Calculations on oxygen vacancy (V_O) in the vicinity of the HfSiO4/Si(001) interface (d = 2.7 Å into a-HfSiO4 from interface #1, Si(001) (upper face)/HfSiO4, site CN = 2 (Hf) + 1 (Si)) with HISS (remark: one site in one model; a metastable level in HSE06; includes a wider rearrangement of the stack; not converged with the cell's size; a lower structure may be missing; the same calculation in HSE06 missed its lab check) yield a (+2/+1) charge transition level above the Si VBM of 1.30 eV. With r2SCAN meta-GGA, we obtain for interstitial O near the interfaces of the Hf0.5Zr0.5O2/SiO2/Si(001) structure (1.9 Å into the amorphous Hf0.5Zr0.5O2 from interface 2, the first interface of SiO2 with Hf0.5Zr0.5O2, bonded to 2 Hf + 1 O at charge 0, bonded to 2 Hf + 1 Zr at charge -2) (remark: one site in one model; one charge is only metastable; the same calculation in HSE06 missed its lab check) a (0/-2) charge transition level above the Si VBM of -1.74 eV. With TASK, we obtain for a V_Si–H complex near the interface of Si4O5N2 on Si(001) (3.4 Å from interface 1 on the Si side) (remark: one site in one model; one charge is only metastable; the same calculation in HSE06 missed its lab check) a (+1/0) charge transition level above the Si VBM of -0.16 eV and a (-1/-2) charge transition level above the Si VBM of 1.20 eV. With HSE06 hybrid DFT, we obtain for near-interface O interstitial in SiO2/Si(111) (on the amorphous SiO2 side of interface 1 at 2.9 Å, 1 O + 1 Si neighbours in the 0 state and 2 Si in the -2 state) (remark: one site in one model; one charge is only metastable; includes a wider rearrangement of the stack; this method missed its lab check) a (-1/-2) charge transition level above the Si VBM of -0.36 eV, a trap level depth Ec − Et for the -1/-2 transition, relative to Ec of silicon of 1.48 eV, a -1/-2 trap level above the valence band edge of amorphous SiO2 of 3.18 eV and an EC − Et (-1/-2, a-SiO2) of 4.29 eV. With HISS, we obtain for the F-decorated N vacancy close to the interface of Si3N4 on Si(001) (2.1 Å deep in a-Si3N4, measured from interface 1) (remark: one site in one model; one charge is only metastable; includes a wider rearrangement of the stack; the defect moves or rebonds away from this site; the same calculation in HSE06 missed its lab check) a (0/-1) charge transition level above the Si VBM of 2.91 eV and a (0/-2) charge transition level above the Si VBM of 2.79 eV. Calculations on near-interface O interstitial in Si2N2O/Si(001) (z = 4.4 Å into a-Si2N2O (z = 0 at interface 1), nearest bonded atoms 2 Si at q = 0 and 3 Si at q = -2) with HSE06 hybrid DFT (remark: one site in one model; one charge is only metastable; includes a wider rearrangement of the stack; not converged with the cell's size; this method missed its lab check) yield a (0/-2) charge transition level above the Si VBM of 1.51 eV, a trap level depth Ec − Et for the 0/-2 transition, relative to Ec of silicon of -0.39 eV, a 0/-2 trap level above the valence band edge of amorphous Si2N2O of 3.17 eV and an EC − Et (0/-2, a-Si2N2O) of 1.84 eV.